Formula	Case	Functional	Remark	ΔZPE of the pre-reaction complex (vs. free molecule + bare glass) [eV]	Zero-point energy correction to the reaction energy (relative to the free gas and the empty glass) [eV]
hydrogenated amorphous silicon carbide (SiC:H) with 42% H (modelled as Si40C44H60)	reaction Si-Si + H2O → Si-OH + H-Si of one molecule with one Si-Si bond, at one 2.31 Å bond picked as typical, with the attacked Si bonded to 1 H, 2 C and 1 Si, and the leaving Si to 2 C and 2 Si at angles of 103°, 113° and 114° to the bond	r²SCAN+rVV10	the glass is a bond-switching model	0.07	0.05